When Pb5SSe3Te (space group I4mm, no. 107) is calculated with PBEsol, the ΔE_f is -0.48 eV atom⁻¹.
When HgZn3Se3Te (space group Pm, no. 6) is calculated with r²SCAN, the ΔE_f is -0.60 eV atom⁻¹.
When Zr2Ag3PdSn2 (space group Pn-3m, no. 224) is calculated with mBEEF, the ΔE_f is -0.30 eV atom⁻¹.
When a two-dimensional crystal of Hf2VS4Se2 (space group C2/m, no. 12) (thickness 1 layer) is calculated with rVV10, the ΔE_f is -1.18 eV atom⁻¹.
When Sc2AsSb (space group P4/mmm, no. 123) is calculated with PET-OMat-S (machine-learned potential), the ΔE_f is -1.09 eV atom⁻¹.
When Ga2SeS (space group R3m, no. 160) is calculated with LDA (remark: doubtful: it includes the strain energy of another functional's geometry), the ΔE_f is -0.63 eV atom⁻¹.
We ran OFR2 on Y3ScO6 (space group R-3) (remark: doubtful: it includes the strain energy of another functional's geometry) and found that its ΔE_f is -3.70 eV atom⁻¹.
We ran r²SCAN on Mg2Zn3Al2 (space group C2/m, no. 12) and found that its ΔE_f is 0.01 eV atom⁻¹.